First-principles data

cubic Cr2Pt6B(111) surface (Fm-3m, #225) (4.6 Å film) was studied in r2SCAN meta-GGA, where its net magnetic moment μ equals 0.75 μB/atom. orthorhombic ZnAg5Nb2S8 (C222, #21) (far pair) was studied in r2SCAN+D3(BJ)-ATM (remark: doubtful: it includes the strain energy of another functional's geometry), where its pair interaction energy (negative = attractive) equals 0.025 eV. Within GGA-PBEsol, a neutral Al-on-La antisite in La2Pd4Al3Si (P-4m2) (30-atom cell) is found to have a N(E) within ~0.4 eV of EF of 0.583 states/eV per atom. Within HSE06 hybrid DFT, neutral yttrium on the magnesium site in trigonal Mg3Y3PtCuZn (P3, #143) (27-atom cell, from the pure elements) (remark: doubtful: it includes the strain energy of another functional's geometry) is found to have a defect formation energy of 0.57 eV. Neutral oxygen at an interstitial site in monoclinic V2W3N5 (Cm, #8) (30-atom cell, from the pure elements) was studied in HSE06 hybrid DFT (remark: doubtful: it includes the strain energy of another functional's geometry), where its defect formation energy equals 4.72 eV. Within HSE06 hybrid DFT, monoclinic Sr2LaSbO6 (P21/c, #14) is found to have a calculated largest gap near EF of 5.519 eV and a calculated energy separation between the highest filled and lowest empty states of 5.519 eV. Within HSE12s, neutral hydrogen at an interstitial site in trigonal ScAgGa (P31m, #157) (27-atom cell) is found to have a N(E) within ~0.4 eV of EF of 0.341 states/eV per atom. Within LAK, cubic Cs2PoI6(111) surface (Fm-3m, #225) (20.3 Å film) (remark: doubtful: it includes the strain energy of another functional's geometry) is found to have an E_surf of 0.09 J/m².